DFT results

r2SCAN predicts that a Zn atom (bonded to 4 O at 1.90 to 2.02 Å) in amorphous gallium zinc oxide with an atomic Ga:Zn ratio of 1:2 (defect-free, quenched sample 6) (remark: such values missed their lab check; a learned potential made the glass) has a QCC C_Q for Zn-67 of 30.5 MHz and a quadrupole asymmetry parameter η of 0.35.